Computed values

Task: estimate the PW6B95-D3(BJ)//ωB97X-D3(BJ) result for the gas-phase ligand exchange Pt(MeCp)(CH3)3 + GeH4 → PtH(MeCp)(CH3)2 + GeH3CH3 (remark: not checked against measurements).
Answer: ΔH of reaction at 298 K -39.6 kJ mol⁻¹

Q: What does rev-vdW-DF2 give for CH₃CH₂O adsorbed on the Rh(111) surface with 1.9 preadsorbed Cp ligands per nm² (1.57 nm² surface supercell)?
A: The total net Bader charge summed over the adsorbate atoms is -0.45 e, the work-function difference between the surface with and without the adsorbate is -0.21 eV and the highest harmonic vibrational frequency of the adsorbate is 3004 1/cm.

Q: What does DFT (PBEsol) give for the band of the bend of OH bonded to Si (mixed with the Si-O stretch of OH bonded to Si; motion of the slab's own bonds; one mode per cell) at the reacting site before the step O-H* + SiMe3(NMe2) → O-SiMe3* + HNMe2 on Si₀.₅Ge₀.₅(100), dimers OH-terminated on Si and H-terminated on Ge, alternating sides along the row (1.2 nm² supercell) (remark: not checked against measurements; one random arrangement of the alloy)?
A: The infrared intensity I_⊥ (per cell, field perpendicular to the surface plane) is 2.6 km/mol.

Q: What does ωB97M-V/SMD//B3LYP-D4 give for the aqueous cleavage of the Al-Sb bond of AlCl2(H2O)-SbH2 (a cluster model of AlSb) by HF (3 further explicit waters, etchant at 1 mol/L, a path on which the metal first binds the new group) (remark: this method missed its lab check; the metal has fewer neighbors than in many solids, so may react far more easily than its film; the metal may hold too few waters; ωB97M-V's barriers on metals are below measured ones)?
A: The gas-phase electronic contribution to the activation free energy at 25 °C is 61.6 kJ mol⁻¹, the continuum solvation contribution to the Gibbs energy of activation at 25 °C is -18.7 kJ mol⁻¹, the ZPE correction to the activation free energy at 25 °C is -9.4 kJ mol⁻¹, the thermal enthalpy contribution to ΔG‡ at 25 °C is -2.7 kJ mol⁻¹ and the −TΔS contribution to ΔG‡ at 25 °C is 8.7 kJ mol⁻¹.

Q: What does ωB97X-D3(BJ) give for the vapor-phase ligand metathesis of SiH₂(OCH₃)₂ with AlH₃ giving SiH₃OCH₃ and AlH₂(CH₃O)?
A: The entropy of reaction at 298 K and 1 bar is 25.0 J/(mol K) and the reaction zero-point energy change ΔE_ZPE is 3.9 kJ mol⁻¹.

Task: estimate the DD-r2SCAN result for the Si_Al–C_As pair in zinc-blende aluminium arsenide (most stable geometry for each charge state) (remark: not checked against measurements).
Answer: lowest eigenvalue of the elastic dipole tensor in charge state 0 (positive for lattice expansion) -17.9 eV, P_2 (q = 0), elastic dipole tensor eigenvalue with P_1 ≤ P_2 ≤ P_3 (positive for expansion) -16.4 eV and highest principal component of the elastic dipole tensor, P_max (charge state 0, positive for expansion of the host) -16.4 eV

Task: estimate the r2SCAN with semicore states result for a Ga atom (bonded to 4 O at 1.83 to 1.88 Å) (the highest in coupling of 5 such) in amorphous indium gallium zinc oxide with an atomic ratio of In:Ga:Zn = 2:3:1 (non-defective cell, melt-quench realization 3) (remark: such values missed their lab check; a learned potential made the glass).
Answer: gallium-71 quadrupolar coupling C_Q 19.2 MHz

Task: estimate the PBEsol on r2SCAN geometries result for Ag in solid solution in iridium monosilicide in No. 62 (element-rich limits at μ_i = μ_i(pure element) or where a vacancy formation energy reaches zero, other compounds neglected) (remark: not checked against measurements).
Answer: Ir-rich equilibrium activation enthalpy of interstitial diffusion, with its most stable site as the zero of energy 2.91 eV and Si-rich equilibrium activation enthalpy of interstitial diffusion, with its most stable site as the zero of energy 4.36 eV

Task: estimate the PBE0-D3(BJ)//ωB97X-D3(BJ) result for the reaction of Ni(CH₂CHCH₂)₂ with CH₃CH₂OH to form Ni(CH₂CHCH₂)(CH₃CH₂O) and CH₃CHCH₂ in the gas phase (remark: the same calculation in ωB97M-V missed its lab check on transition metals' reaction enthalpies).
Answer: ΔH of reaction at 298 K 64.3 kJ mol⁻¹

Q: What does RPBE//rev-vdW-DF2 give for the surface reaction Zn(C₂H₅)₂(ads) → Zn(C₂H₅)(ads) + C₂H₅(ads) on Mo(110) at an initial C₂H₅ coverage of 3.6 nm⁻² (1.12 nm² surface supercell) (remark: the layer rearranges into a higher form than its reference, and a lower one may exist; an adsorbed state may be short-lived; the reactant is unbound in this method, so this means little; the top lies below the separated reactants or products)?
A: The E_a from the adsorbed reactant is -0.02 eV.

Task: estimate the r2SCAN+rVV10 result for the etch step (*Ge)2GeCl2 + Cl(g) → (*Ge)GeCl3 + *Ge• (Cl• breaking the Ge-Ge back bond; once the site has reacted with 1 HCl) on H-terminated Ge(111) with one H per top-layer Ge atom (surface unit cell of 1.25 nm²) (remark: this method missed its lab check on barriers; a barrierless path may exist; its electronic state is in doubt; semilocal DFT tends to lower or remove radicals' barriers).
Answer: activation barrier relative to the initial state 0.02 eV, reverse activation barrier, E_a,rev 0.06 eV and overall barrier height, max(E_j − E_i) for state j after state i 0.02 eV

Task: estimate the HSE06-D3(BJ)//r2SCAN+rVV10 result for the etch step (*N)2SiF2 + HF(g) + HF(g) → (*N)SiF3 + *NH + HF(g) (HF breaking the Si-N back bond, with a second HF as the proton's relay; once the site has reacted with 1 HF) on amorphous Si₃N₄ slab bearing 4.3 NH₂ and 4.3 NH per square nanometer of surface (Si center, neighbors before reaction F (1.59 Å), F (1.60 Å), N (1.71 Å) and N (1.73 Å), scission of the 1.71 Å bond, 1.16 nm² cell) (remark: not checked against measurements; one patch of a glass that a learned potential made; one site of one small amorphous model; the surface is metastable, as it has a lower form).
Answer: reaction energy E_rxn (separated reactants to separated products, best of the sites sampled) -1.39 eV

Q: What does PBEsol (partly with r2SCAN force constants) + T-matrix and Boltzmann transport give for the point defect Pt_Zn in wurtzite zinc monoxide (neutral, 2 unpaired electrons, off-centre Pt, direction-averaged) (remark: the same calculation in r2SCAN missed its lab check; leaves out scattering by the defect's spin or reorientation; sensitive to a small gap between the defect's levels)?
A: The k_L (300 K, defect conc. 1e17 cm⁻³) is 46.3 W/mK, the κ_L at 300 K with 1 × 10¹⁸ defects/cm³ is 45.4 W/mK, the phonon contribution to the thermal conductivity at 300 K with 1 × 10¹⁹ defects per cm³ is 39.2 W/mK, the phononic thermal conductivity at 300 K with 1 × 10²⁰ defects per cubic centimeter is 21.4 W/mK and the 300 K lattice thermal conductivity at a defect density of 1E21 cm-3 is 6.50 W/mK.

Q: What does optB88-vdW//rev-vdW-DF2 give for CoH(PF₃)₄* dissociation to CoH(PF₃)₃* + PF₃* on Si-precovered CoSi(100) (Co/Si termination, 14.1 Si adatoms nm⁻²) (1.56 nm² surface supercell) (remark: the same calculation in rev-vdW-DF2 missed its lab check on clean surfaces' barriers)?
A: The E_a from the adsorbed reactant is 1.22 eV and the apparent activation barrier, referenced to the gas-phase reactant is 0.36 eV.

Task: estimate the r2SCAN+rVV10 result for the reaction Si-Si + NH3 → Si-NH2 + H-Si of one molecule with one Si-Si bond in amorphous SiO_x (x = 1.75) in a supercell of composition Si₄₀O₇₀ (at a 2.32 Å bond chosen as representative, where the Si under attack is bound to 3 O and 1 Si and the departing Si to 2 O and 2 Si, the latter's back bonds at 106°, 106° and 117° to the bond) (remark: not checked against measurements; the glass is a bond-switching model; other bonds change too).
Answer: insertion energy of the intact molecule from the gas phase to a site beside the bond in the empty glass -0.17 eV

Task: estimate the ωB97M-V/SMD//B3LYP-D4 result for Si–N bond cleavage by aqueous NH₂O⁻ in the silicon nitride cluster model SiF₃-N(SiH₃)₂ (associative attack at 1 molar etchant, with 3 more water molecules included explicitly) (remark: this method missed its lab check; the change with temperature is unreliable; ωB97M-V's Si-N barriers are far below those from measured etch rates).
Answer: Gibbs free energy barrier at 80 °C (largest rise from the reactants or any preceding minimum) 42.6 kJ mol⁻¹ and log10 of the per-bond transition state theory rate in s⁻¹ at 80 °C in 1 M etchant 6.6

Q: What does hybrid DFT (HSE06) give for the point defect Bᵢ in B3 aluminum monophosphide (in the q = +1 charge state) (remark: from a small supercell, whose images affect the defect strongly)?
A: The d(B–P) to the closest P atom is 1.73 Å, the radial force constant of the shortest B–P pair is 30.4 eV/Å², the d(B–Al) to the closest Al atom is 2.04 Å, the radial force constant of the shortest B–Al pair is 13.5 eV/Å², the B–Al distance (2nd to 4th nearest Al atoms) is 2.93 Å and the radial force constant k_r between B and each of the 2nd to 4th closest neighbouring Al atoms is 0.5 eV/Å².

Q: What does r2SCAN+rVV10 give for the reaction O-Ni(acac)* + N2H4 → O-Ni(NHNH2)* + Hacac (co-reactant's ligand exchange; following O-H* + Ni(acac)2 → O-Ni(acac)* + Hacac; the grafted Ni is bonded to one O and one OH of the surface) on α-cristobalite SiO₂(101) with 4.9 single Si-OH groups per nm² (surface cell area 1.63 nm²)?
A: The formed Ni-N bond length in the final state (FS) is 1.82 Å.

Q: What does hybrid DFT (HSE06) give for O_i defect in amorphous In-Ga-Zn oxide, cation ratio In:Ga:Zn = 1:3:2 (mean over 4 sites with 2 Ga + 1 Zn around the defect's anion, Fermi level at the conduction band minimum, against ½O2) (remark: a learned potential made the glass; not checked against measurements, and a related check on crystals missed)?
A: The defect formation energy E^f[X^q] for q = -2 is -2.01 eV.

Q: What does r2SCAN+rVV10 give for the ligand transfer F* + TiCl4 → Cl* + TiFCl3, which hands Cl to a top Ga atom (originally bonded to 3 F and 2 O; already with 2 Cl in place of as many F) on fluorinated β-Ga₂O₃(010), θ(F) = 11.6 nm⁻² (surface unit cell of 1.37 nm²) (remark: the surface is metastable, as it has a lower form)?
A: The zero-point correction to the adsorption energy before reaction is 0.03 eV.

Q: What does hybrid DFT (HSE06) give for the F_O–Cl_O pair in α-aluminum(III) oxide (charge -1, spin 1/2, about C1 symmetry, nucleus: O with 3 Al at 1.76 to 1.85 Å, 2.6 Å from the atom with the most spin) (remark: this charge is never the stable one)?
A: The l = 1 component of the spin population in the atom's PAW sphere is 0.030 electrons.

Q: What does r2SCAN-D4/SMD//B3LYP-D4 give for the aqueous cleavage of the In-O bond of In(OH)2(H2O)-OSi(OH)3 (a cluster model of a silicate of In) by F⁻ (3 further explicit waters, etchant at 1 mol/L, a path on which the metal first binds the new group) (remark: this method missed its lab check; the metal has fewer neighbors than in many solids, so may react far more easily than its film; the metal may hold too few waters; ωB97M-V's barriers on metals are below measured ones; forms with a further bridge, which can be much lower, were left out)?
A: The Gibbs free energy barrier at 25 °C (largest rise from the reactants or any preceding minimum) is 23.0 kJ mol⁻¹ and the log10 of the per-bond transition state theory rate in s⁻¹ at 25 °C in 1 M etchant is 8.8.

Task: estimate the r2SCAN-D4//ωB97X-D3(BJ) result for the reaction of SiH₂I₂ with HBr to form SiH₂BrI and HI in the gas phase (remark: the same calculation in ωB97M-V missed its lab check on activation energies).
Answer: enthalpy of activation at 298 K (singlet pathway, from separated reactants) 127.7 kJ mol⁻¹

Q: What does RPBE on r2SCAN geometries give for an extra B atom in amorphous Ru50Zr50 (relaxed from the largest voids, mean over sites) (remark: not checked against measurements; a learned potential made the glass)?
A: The solution energy with bulk boron as the reference state is -0.71 eV and the saddle-point solution energy of the lowest-barrier hop vs. bulk B is -0.03 eV.